PBEsol predicts that the Σ3 (112)[1-10] symmetric tilt grain boundary in L1₂ Al3Sc with Mn at the Sc site (boundary loaded with 1.22 solute atoms per nm²) has a m_Mn, magnetic moment of the Mn solute of 2.22 μB.
PBEsol predicts that Mn substituting for Co at the Σ3 (112)[1-10] symmetric tilt grain boundary in fluorite CoSi2 (0.96 solute atoms per nm²) has a m_Mn, magnetic moment of the Mn solute of 1.30 μB.
LDA predicts that the manganese-containing [1-10] symmetric tilt boundary Σ11(113) in bcc molybdenum (substitutional at Mo site, 3.04 solute atoms/nm²) (remark: the functionals differ on the solute's moment) has a m_Mn, magnetic moment of the Mn solute of 0.00 μB.